DFT results

At the DFT-r2SCAN level, monoclinic Na$_{2}$MgCdF$_{6}$ (P2$_{1}$/c) shows an electrons per atom (filled shells, Cd 4d) of 9.9, a band centre from the valence band top (filled shells, Cd 4d) of -4.49 eV, an electrons per atom (filled shells, F 2p) of 5.8 and a band centre from the valence band top (filled shells, F 2p) of -1.38 eV.
At the r²SCAN+U level, monoclinic Ba$_{2}$CaCuGa$_{2}$F$_{14}$ (C2/c) shows an electrons per atom (filled shells, Ba 5p) of 5.9, a band centre from the valence band top (filled shells, Ba 5p) of -9.42 eV, an electrons per atom (filled shells, Cu 3d) of 9.1, a band centre from the valence band top (filled shells, Cu 3d) of -2.38 eV, an electrons per atom (filled shells, Ga 4s) of 0.4 and a band centre from the valence band top (filled shells, Ga 4s) of -5.85 eV.
At the DFT-r2SCAN level, NH4ZrSnF7 (Pmna) shows an electrons per atom (filled shells, Sn 5s) of 1.7, a band centre from the valence band top (filled shells, Sn 5s) of -3.09 eV, an electrons per atom (filled shells, Sn 5p) of 0.9, a band centre from the valence band top (filled shells, Sn 5p) of -3.52 eV, an electrons per atom (filled shells, F 2p) of 5.6 and a band centre from the valence band top (filled shells, F 2p) of -4.06 eV.
At the r²SCAN+U level, monoclinic CoTi(SO$_{4}$)$_{3}$ (Cc) shows an electrons per atom (filled shells, Co 3d) of 7.1, a band centre from the valence band top (filled shells, Co 3d) of -2.15 eV, an electrons per atom (filled shells, Ti 3d) of 1.9, a band centre from the valence band top (filled shells, Ti 3d) of -4.92 eV, an electrons per atom (filled shells, S 3p) of 1.2 and a band centre from the valence band top (filled shells, S 3p) of -6.98 eV.
At the DFT-r2SCAN level, tetragonal FeGaAl (I4mm) shows an electrons per atom (filled shells, Fe 3d) of 7.0, a band centre from the Fermi level (filled shells, Fe 3d) of -1.71 eV, an electrons per atom (filled shells, Ga 4s) of 1.0, a band centre from the Fermi level (filled shells, Ga 4s) of -6.84 eV, an electrons per atom (filled shells, Ga 4p) of 2.3 and a band centre from the Fermi level (filled shells, Ga 4p) of -4.12 eV.
According to DFT-r2SCAN, monoclinic V$_{4}$W$_{4}$Mo$_{5}$ (C2/m) has an electrons per atom (filled shells, V 3d) of 3.9, a band centre from the Fermi level (filled shells, V 3d) of -1.57 eV, an electrons per atom (filled shells, W 5d) of 4.9, a band centre from the Fermi level (filled shells, W 5d) of -2.63 eV, an electrons per atom (filled shells, Mo 4d) of 5.3 and a band centre from the Fermi level (filled shells, Mo 4d) of -2.70 eV.
According to r²SCAN+U, tetragonal Ba$_{2}$BiCu$_{3}$O$_{6}$ (P4/mmm) has an electrons per atom (filled shells, Ba 5p) of 5.9, a band centre from the valence band top (filled shells, Ba 5p) of -11.47 eV, an electrons per atom (filled shells, Bi 6s) of 1.9, a band centre from the valence band top (filled shells, Bi 6s) of -8.73 eV, an electrons per atom (filled shells, Bi 6p) of 1.3 and a band centre from the valence band top (filled shells, Bi 6p) of -4.17 eV.
According to r²SCAN+rVV10, triclinic C$_{8}$H$_{6}$CrO$_{4}$ (P$\bar{1}$) has an electrons per atom (filled shells, Cr 3d) of 5.3, a band centre from the valence band top (filled shells, Cr 3d) of -1.73 eV, an electrons per atom (filled shells, H 1s) of 0.7, a band centre from the valence band top (filled shells, H 1s) of -6.29 eV, an electrons per atom (filled shells, C 2p) of 2.6 and a band centre from the valence band top (filled shells, C 2p) of -5.39 eV.
According to DFT-r2SCAN, monoclinic La$_{2}$Cu$_{2}$Zn (C2/c) has an electrons per atom (filled shells, Zn 3d) of 9.9 and a band centre from the Fermi level (filled shells, Zn 3d) of -7.13 eV.
At the r²SCAN+U level, FeSb2O6 (P42/mnm) shows an electrons per atom (filled shells, O 2p) of 5.1 and a band centre from the Fermi level (filled shells, O 2p) of -4.68 eV.
At the r²SCAN+rVV10 level, triclinic C$_{7}$H$_{12}$N$_{12}$O$_{4}$S (P$\bar{1}$) shows an electrons per atom (filled shells, C 2p) of 2.5, a band centre from the valence band top (filled shells, C 2p) of -5.55 eV, an electrons per atom (filled shells, H 1s) of 0.5, a band centre from the valence band top (filled shells, H 1s) of -6.32 eV, an electrons per atom (filled shells, O 2p) of 4.7 and a band centre from the valence band top (filled shells, O 2p) of -3.48 eV.
At the DFT-r2SCAN level, Ta4InSiC2 (No. 187) shows an electrons per atom (filled shells, Ta 5d) of 4.0, a band centre from the Fermi level (filled shells, Ta 5d) of -3.63 eV, an electrons per atom (filled shells, In 5s) of 1.1, a band centre from the Fermi level (filled shells, In 5s) of -6.38 eV, an electrons per atom (filled shells, In 5p) of 2.2 and a band centre from the Fermi level (filled shells, In 5p) of -3.74 eV.
At the DFT-r2SCAN level, Ca2LaGa3 (Cmmm) shows an electrons per atom (filled shells, Ga 4p) of 2.4 and a band centre from the Fermi level (filled shells, Ga 4p) of -1.49 eV.
At the DFT-r2SCAN level, Ag3MnCr2Se6 (C2/m) shows an electrons per atom (filled shells, Se 4p) of 4.8 and a band centre from the Fermi level (filled shells, Se 4p) of -3.13 eV.
According to DFT-r2SCAN, monoclinic CsAu(N$_{3}$)$_{4}$ (C2/c) has an electrons per atom (filled shells, Cs 5p) of 6.0, a band centre from the valence band top (filled shells, Cs 5p) of -6.38 eV, an electrons per atom (filled shells, Au 5d) of 9.1, a band centre from the valence band top (filled shells, Au 5d) of -3.96 eV, an electrons per atom (filled shells, N 2p) of 3.2 and a band centre from the valence band top (filled shells, N 2p) of -4.66 eV.
At the DFT-r2SCAN level, monoclinic MnFe (Cm) shows an electrons per atom (filled shells, Mn 3d) of 5.7, a band centre from the Fermi level (filled shells, Mn 3d) of -2.66 eV, an electrons per atom (filled shells, Fe 3d) of 6.8 and a band centre from the Fermi level (filled shells, Fe 3d) of -2.48 eV.
At the DFT-r2SCAN level, cubic YScGaAl (F$\bar{4}$3m) shows an electrons per atom (filled shells, Y 4d) of 2.4, a band centre from the Fermi level (filled shells, Y 4d) of -2.44 eV, an electrons per atom (filled shells, Sc 3d) of 1.8, a band centre from the Fermi level (filled shells, Sc 3d) of -1.71 eV, an electrons per atom (filled shells, Ga 4s) of 1.2 and a band centre from the Fermi level (filled shells, Ga 4s) of -6.70 eV.
At the DFT-r2SCAN level, TiV2AuN (No. 123) shows an electrons per atom (filled shells, N 2p) of 4.2 and a band centre from the Fermi level (filled shells, N 2p) of -5.76 eV.
According to r²SCAN+rVV10, tetragonal SrMnBi$_{2}$ (I4/mmm) has an electrons per atom (filled shells, Mn 3d) of 5.5, a band centre from the Fermi level (filled shells, Mn 3d) of -3.88 eV, an electrons per atom (filled shells, Bi 6s) of 1.8, a band centre from the Fermi level (filled shells, Bi 6s) of -10.93 eV, an electrons per atom (filled shells, Bi 6p) of 4.1 and a band centre from the Fermi level (filled shells, Bi 6p) of -2.43 eV.
At the r²SCAN+rVV10 level, triclinic C$_{10}$H$_{12}$MnO$_{4}$P (P$\bar{1}$) shows an electrons per atom (filled shells, Mn 3d) of 6.0, a band centre from the valence band top (filled shells, Mn 3d) of -1.71 eV, an electrons per atom (filled shells, H 1s) of 0.7, a band centre from the valence band top (filled shells, H 1s) of -4.73 eV, an electrons per atom (filled shells, C 2p) of 2.7 and a band centre from the valence band top (filled shells, C 2p) of -4.79 eV.
According to DFT-r2SCAN, orthorhombic FeZn$_{2}$ (Cmcm) has an electrons per atom (filled shells, Fe 3d) of 6.9, a band centre from the Fermi level (filled shells, Fe 3d) of -2.59 eV, an electrons per atom (filled shells, Zn 3d) of 10 and a band centre from the Fermi level (filled shells, Zn 3d) of -7.80 eV.
At the DFT-r2SCAN level, orthorhombic La$_{2}$Ni$_{2}$Ge (Immm) shows an electrons per atom (filled shells, La 5d) of 2.3, a band centre from the Fermi level (filled shells, La 5d) of -2.35 eV, an electrons per atom (filled shells, La 4f) of 0.2, a band centre from the Fermi level (filled shells, La 4f) of -1.60 eV, an electrons per atom (filled shells, Ni 3d) of 8.9 and a band centre from the Fermi level (filled shells, Ni 3d) of -1.87 eV.
At the DFT-r2SCAN level, tetragonal Y$_{2}$RhIrB$_{2}$N$_{2}$ (P$\bar{4}$m2) shows an electrons per atom (filled shells, B 2p) of 2.2, a band centre from the Fermi level (filled shells, B 2p) of -4.92 eV, an electrons per atom (filled shells, N 2p) of 4.1 and a band centre from the Fermi level (filled shells, N 2p) of -4.38 eV.
At the DFT-r2SCAN level, tetragonal Ca$_{2}$IrPt$_{3}$Al$_{4}$ (P$\bar{4}$m2) shows an electrons per atom (filled shells, Ir 5d) of 8.3, a band centre from the Fermi level (filled shells, Ir 5d) of -2.84 eV, an electrons per atom (filled shells, Pt 5d) of 9.1, a band centre from the Fermi level (filled shells, Pt 5d) of -4.02 eV, an electrons per atom (filled shells, Al 3p) of 2.3 and a band centre from the Fermi level (filled shells, Al 3p) of -3.59 eV.